First-principles data

When Hf-alloyed CaTiO3 perovskite with 4 Hf on the Ti sublattice per 8 formula units (constant-strain, single-domain values at 0 K for one stress-free quasirandom P1 structure, pseudocubic axes ordered a ≤ b ≤ c) is calculated with GGA-PBEsol (remark: the same calculation in r2SCAN+rVV10 missed its lab check; the cell is polar, so this may be a frozen ferroelectric's response; r2SCAN+rVV10 overestimates undoped CaTiO3's permittivity), the mean static permittivity is 46.9, the static permittivity along a is 57.5, the static permittivity along b is 43.7 and the static permittivity along c is 39.7.
When aqueous [Fe(CN)6]⁴⁻ (octahedral, singlet, ligand bound by 6 C; ligand, in any protonation state: cyanide) is calculated with B3LYP-D4/C-PCM with no outer waters, the bond length from Fe to the ligand's C is 1.946 Å.
When the gas-phase reaction AlH2(NiPr2) → AlH2(NHiPr) + propene is calculated with ωB97M-V//PBE0-D3(BJ) (remark: not checked against measurements), the reaction enthalpy at 298 K is 59.8 kJ/mol, the Gibbs energy of reaction at 298 K and 1 bar is 3 kJ/mol, the Gibbs energy of reaction at 500 K and 1 bar is -36 kJ/mol and the Gibbs energy of reaction at 700 K and 1 bar is -74 kJ/mol.
We ran TASK on r2SCAN+rVV10 geometries on a ferroelectric o-phase (Pca21) Hf0.5Zr0.5O2 (001) layer between two grounded Ti-terminated TiN (111) contacts (monodomain ordered-alloy film 8 cation layers thick, rock-salt TiN strained into registry with it, atomically sharp interfaces, cubic fluorite taken as zero polarization, N added to the top interface at 1/2 per outermost cation, P_down state (away from the top electrode)) (remark: the same calculation in HSE06 missed its lab check; the film became distorted at an interface) and found that its electron barrier (interface that the polarization points away from) is 1.35 eV, its electron barrier (interface that the polarization points toward) is 0.61 eV, its hole barrier (interface that the polarization points away from) is 3.96 eV and its hole barrier (interface that the polarization points toward) is 4.69 eV.
When an In atom (with a share of the trapped electrons; neighbours O at 2.08, 2.14 and 2.16 Å; nearest metal In at 2.73 Å; 2.53 Å from the defect) at interstitial H (charge -1; as a hydroxyl; nearest metals Ga at 2.3 Å, In at 2.5 Å, In at 2.8 Å, In at 3.1 Å and In at 3.4 Å) in amorphous In-Ga oxide (In:Ga = 1:1) is calculated with r²SCAN (remark: not checked against measurements; a learned potential made the glass; metals trap two of the electrons, and in HSE06 such forms are almost never as stable as charge +1; includes a lasting rearrangement of the glass; without the cell's charged background, about 0.2 eV higher per unit of positive charge; with the core hole its sign may differ), the initial-state In 1s binding-energy shift (relative to its element's mean in the defect-free film) is -0.33 eV and the initial-state In 1s binding-energy shift (relative to the same atom without the defect) is 0.16 eV.
We ran r2SCAN on HSE06 geometries on Pt on Si's site next to interstitial O in diamond cubic Si (space group Fd-3m) (charge -1, spin 1/2, about Cs symmetry, nucleus: Si with 4 Si at 2.33 to 2.37 Å, 3.99 Å from the atom with the most spin, mean of 2 alike) (remark: sensitive to the k-mesh; rough, as it's sensitive to the k-mesh; the isotropic part lacks core polarization) and found that its isotropic ²⁹Si hyperfine coupling a is -18.5 MHz and its axial ²⁹Si hyperfine coupling b (A∥ = a + 2b) is -3.12 MHz.
We ran r2SCAN+rVV10//rev-vdW-DF2 on Ru(10-15): B2* → 2 B* (remark: not checked against measurements) and found that its reaction energy (each species adsorbed separately) is -0.92 eV.
We ran GGA-PBEsol on the Sc adatom on Al/Sc-terminated L12 Al3Sc(111) (ideal cut) (remark: not checked against measurements) and found that its effective formation energy (against the bulk, stoichiometric crystal at 300 °C) is 1.64 eV.
When a bilayer of α-In2Se3 (fourfold side down) on α-In2Se3 (fourfold side up) in AcBbA AbBcA stacking (at +2% biaxial strain, sites lettered from the bottom, anions in capitals) is calculated with HSE06-D3(BJ) on r2SCAN+rVV10 geometries (remark: not checked against measurements; a layer's own planes slip at some shifts, so it may keep its form only by symmetry; sensitive to the layer spacing, which this method didn't relax), the energy relative to AcBbA BcCaB stacking is 157.95 meV per unit cell.
When the gas-phase dissociative electron attachment e⁻ + SiMe(OSiH3) → SiMe + SiH3O⁻ is calculated with B2GP-PLYP-D3(BJ)//ωB97X-D3(BJ) (remark: not checked against measurements), the thermochemical threshold energy at 0 K is 2.23 eV.
When the transition state of the gas-phase abstraction GeCl2 + SiH3 → GeCl + SiH3Cl (doublet path) is calculated with ωB97X-D3(BJ), the magnitude of the imaginary frequency is 203 cm-1, the Ge-Si distance (additional bond between the two reactants) is 2.64 Å, the Ge-Si Mayer bond order (additional bond between the two reactants) is 0.55, the total Hirshfeld charge on the first reactant's atoms is -0.06 e and the net spin population on the first reactant's atoms is 0.69.
We ran PBE0-D3(BJ)//ωB97X-D3(BJ) on the gas-phase dissociative ionization e⁻ + Ir(acac)(cod) → Ir(cod)⁺ + acac + 2 e⁻ (acac: acetylacetonato, cod: 1,5-cyclooctadiene) (remark: not checked against measurements) and found that its thermochemical threshold energy at 0 K is 10.84 eV.